First-principles data

crystal  case  method  remark  2D density of Al(film)···Sr(electrode) close contacts [per nm²]  shortest contact distance between film Al and electrode Sr atoms [Å]  mean contact distance between the film's aluminum and the electrode's strontium atoms [Å]  2D density of Sc(film)···Sr(electrode) close contacts [per nm²]  shortest contact distance between film Sc and electrode Sr atoms [Å]  mean contact distance between the film's scandium and the electrode's strontium atoms [Å]
w-Al<sub>0.67</sub>Sc<sub>0.33</sub>N(0001) capacitor with SrO-terminated SrRuO<sub>3</sub>(001) electrodes under short-circuit boundary conditions  8 cation planes thick, ordered alloy with zigzag chains of the rarer cation, cubic perovskite SrRuO3 strained to fit the film, abrupt single-domain model, polarity named as it started, at the interface that the polarization points away from  r²SCAN+rVV10  not checked against measurements; the electrode is strained by up to 6.2%; the film didn't stay uniform, so its phase and any polarization are only the starting ones; an electrode reconstructed  8.4  3.02  3.36  8.4  3.02  3.43